Crystal & Space group & Case & Method & Remark & Result \\
\hline
NbTiO$_{4}$ & Cmmm & (1 0 0)-oriented surface, 13.4 Å thick & DFT-LDA & - & density of states within about 0.2 eV of the Fermi level 0.500 states/eV per atom \\
ordered Ge$_{0.25}$Si$_{0.75}$ & P$\bar{4}$m2 & neutral Ge vacancy defect (VGe), Si-rich environment, 64 atoms per supercell & DFT (PBE) & doubtful: it includes the strain energy of another functional's geometry & formation energy 3.3 eV \\